Simulation summary

| Compound | Space group | Functional | Mean E_B(Ge 3d5/2) with the core hole included [eV] | ΔE_B of Ge 3d5/2 (max − min over sites) [eV] |
|---|---|---|---|---|
| InGe2SbTe5 | P3m1 | r²SCAN, with a core hole | 29.69 | 0.12 |